Calculated properties

Co4Ag3 in I4/mmm | PBEsol | total magnetic moment per atom: 0.94 μB per atom
NaLi2CrO4 in I-42m, at 10 GPa | TASK | total magnetic moment per atom: 0.12 μB per atom
Fe2NiZnC in P4/mmm, parallel spins | rMS-RPBEl | total magnetic moment per atom: 0.90 μB per atom
KRuO3 in P21/c, +0.5% biaxial strain in the (001) plane | HSE06 | total magnetic moment per atom: 0.20 μB per atom
SnVS4 in R3m | r2SCAN+D3(BJ) | total magnetic moment per atom: 0.18 μB per atom
MnC18N5H16O4 in P-1 | HSE06 | total magnetic moment per atom: 0.09 μB per atom
BiNi2GaO6 in R3 | LDA | total magnetic moment per atom: 0.20 μB per atom
BaVCl6 in R-3, uud state | PBEsol | total magnetic moment per atom: 0.04 μB per atom
SiMnSe4 in C2/m, in the TiMnSe4 lattice | PBEsol | total magnetic moment per atom: 0.48 μB per atom
EuHCl in P4/nmm, +0.5% uniaxial strain along [110] | PBEsol | total magnetic moment per atom: 2.33 μB per atom
NaCl-type chromium monocarbide, biaxially strained by -1% in the (001) plane | PBEsol (remark: doubtful) | total magnetic moment per atom: 0.28 μB per atom
Na2CuF4 in P21/c | HSE06 | total magnetic moment per atom: 0.14 μB per atom
MnMgGe in I4mm | PBEsol+SOC | total magnetic moment per atom: 0.85 μB per atom
Cu2MnHfS4 in I-42m, +2% biaxial strain in the (010) plane | r2SCAN | total magnetic moment per atom: 0.00 μB per atom
C12H11Cl3CoN6 in P-1, at a pressure of 2 GPa | rVV10 | total magnetic moment per atom: 0.09 μB per atom
HfCr2AlC2 in P63/mmc | PBEsol | total magnetic moment per atom: 0.35 μB per atom
CoSn in Pm-3m, in the CoAl lattice | LDA (remark: doubtful) | total magnetic moment per atom: 0.00 μB per atom
MnCo7 in P4/mmm | HSE06 | total magnetic moment per atom: 1.45 μB per atom
RbCr5S8 in C2/m, biaxially strained by +1.5% in the (001) plane | PBEsol+U | total magnetic moment per atom: 1.07 μB per atom
U3Sb4 in I-43d, +0.8% biaxial strain in the (111) plane | r2SCAN | total magnetic moment per atom: 0.92 μB per atom [experiment: unstrained U3Sb4 (Th3P4 type, I-43d): saturation moment per atom 0.669 μB]
NdNb2Al4 in I4/mmm | PBEsol+U | total magnetic moment per atom: 0.02 μB per atom
Cu2NiMoO6 in R3, in the Mn2NiMoO6 lattice | EV93 | total magnetic moment per atom: 0.24 μB per atom
SrBiFeNbO6 in R3, biaxially strained by -2.25% in the (0001) plane | rSCAN | total magnetic moment per atom: 0.40 μB per atom
ScTiTa2O8 in P2, in the LuScTa2O8 lattice | PBEsol | total magnetic moment per atom: 0.08 μB per atom